formula & symmetry & system & functional & remark & result \\
\hline
Ta2AlC MAX phase & P63/mmc & (10-10) surface, 10.6 Å film & HSE06 & - & work function φ 4.21 eV \\
(100) Sr$_{2}$Ti$_{2}$Bi$_{2}$OF$_{2}$ surface & I4/mmm, No. 139 & 6.1 Å film & LDA & - & work function φ 2.55 eV \\
(110) TaAl surface & I4$_{1}$/amd, No. 141 & 11.1 Å film & PBEsol & - & near-Fermi-level density of states (DOS, window half-width ≈ 0.2 eV) 0.750 states/eV per atom \\
(110) FeGaAl surface & I4mm, No. 107 & 10.7 Å film & HSE06 & - & net magnetic moment μ 0.64 μ_B/atom \\
chalcopyrite MgSiP2 & I-42d & Ge substituting for P, 1 in 20 & PBEsol & - & net spin magnetisation per cell 1 μB; highest spin magnetic moment among all atomic sites 0.221 μB \\
ScMoB$_{2}$ & Amm2, No. 38 & Sc$_\text{Mo}^{0}$, 28-atom cell, from the pure elements & MACE-MPA-0 (machine-learned potential) & - & formation energy E$_{f}$ 0.37 eV \\
Ba2LaRuO6 & P-1 & Sc substituting for Ba, 1 in 6 & r2SCAN & not the ground state & substitution energy 0.32 eV \\
Ga$_{2}$B$_{4}$As$_{3}$Sb$_{3}$ & P3m1, No. 156 & V$_\text{Sb}^{0}$ (site 3 of 3), 36-atom cell & PBEsol & doubtful & net spin magnetisation per cell 0.298 μB; highest spin magnetic moment among all atomic sites 0.030 μB \\
ZrIrSi & Pnma, No. 62 & - & HSE06 & - & near-Fermi-level density of states (DOS, window half-width ≈ 0.4 eV) 0.424 states/eV per atom \\
Ga$_{3}$PAsSb & Cm, No. 8 & - & PBEsol & - & compression modulus 65 GPa \\
La2BiSbO4Te2 & Amm2 & - & MACE-MPA-0 (machine-learned potential) & - & enthalpy of formation -2.04 eV atom⁻¹ \\
Ba$_{2}$Sr$_{3}$InGa$_{5}$ & P-6m2, No. 187 & La$_\text{Sr}$ (14-fold site), 1 in 12 & PET-MAD-S 1.6 (machine-learned potential) & - & substitution energy -0.31 eV \\